MgPb$_{2}$S$_{3}$ [Immm, no. 71], (001) slab, 12.2 Å thin film by PBEsol -> surface energy σ 0.40 J/m²
V$_{6}$WGe [Pm$\bar{3}$, no. 200], neutral vanadium-on-Ge antisite, 32-site supercell by PBEsol -> DOS within ~0.4 eV of E$_{F}$ 1.007 states/eV per atom
CaLa$_{2}$RhO$_{6}$ [R$\bar{3}$, no. 148] by r2SCAN -> magnetic moment 0.10 Bohr magnetons per atom
La$_{6}$CO$_{5}$ [C2/m, no. 12], (010) slab, 5.5 Å thin film by r2SCAN -> surface energy σ 1.23 J/m²
Au$_{6}$GeBi$_{2}$ [P$\bar{3}$m1, no. 164], (0001) slab, 5.8 Å thin film by HSE06 (remark: doubtful) -> DOS within ~0.2 eV of E$_{F}$ 0.298 states/eV per atom
AgCu$_{7}$ [Cmmm, no. 65], neutral Ag-on-Cu antisite (site 3 of 3), 32-site supercell by HSE06 -> DOS within ~0.4 eV of E$_{F}$ 0.218 states/eV per atom
ordered In$_{0.5}$Ga$_{0.5}$S$_{0.5}$Te$_{0.5}$ [R3m, no. 160], freestanding sheet, 1 layer thick by r2SCAN+D3(BJ) -> theoretical bandgap 2.05 eV
FrRbSb$_{3}$ [Fmmm, no. 69], neutral Rb monovacancy, 30-site supercell by HSE06 -> theoretical largest energy gap near the Fermi level 0.453 eV, theoretical electronic gap between occupied and empty levels 0.000 eV
ordered In$_{0.2}$Ga$_{0.8}$P$_{0.4}$Sb$_{0.6}$ [Cm, no. 8], Pb substituting for Ga (next to 1 P and 3 Sb), 1 in every 12 substituted by HSE06 -> DOS within ~0.4 eV of E$_{F}$ 0.102 states/eV per atom
Ta2Co6B [Fm-3m] by PBEsol -> minimum optical phonon frequency ω$_{min}$ at the Γ point (imaginary modes negative) 93.30 cm⁻¹
La$_{4}$Ir$_{3}$RhAu$_{2}$ [Cm, no. 8] by r2SCAN -> crystal density 11.53 g/cc, mean nearest-neighbor separation 2.795 Å, unit-cell edge length a 8.082 Å, b-axis length 7.997 Å, c lattice constant 7.539 Å, β (conventional cell) 105.5 degrees
Zr$_{2}$TiSn$_{2}$Se$_{10}$ [C2/m, no. 12] by rVV10 -> DOS within ~0.4 eV of E$_{F}$ 0.230 states/eV per atom